Simulation summary

TASK gives interstitial oxygen near the interface between amorphous HfO2 and the underlying amorphous In2O3 (2.9 Å into the amorphous In2O3 from interface 2, bonded to 1 Hf + 2 In at charge +1, bonded to 4 In at charge -2) (remark: one site in one model; a metastable level in HSE06; the glass itself may hold the carrier; the defect moves or rebonds away from this site; its depth differs with its charge; the same calculation in HSE06 missed its lab check) a Fermi level above the amorphous In2O3 VBM at which charge states 0 and -1 have equal formation energy of 1.94 eV.